formula, symmetry, functional, theoretical E_gap [eV]
InGaUO6, P312, r2SCAN, 1.81